When Sr2TiBiSe6 (R-3) is calculated with r2SCAN-L (remark: doubtful: the average over energy may be far from the value at the Fermi level itself, and can even change the other way), the electronic DOS in a window of about ±0.2 eV centered on the Fermi energy is 0.661 states/eV per atom.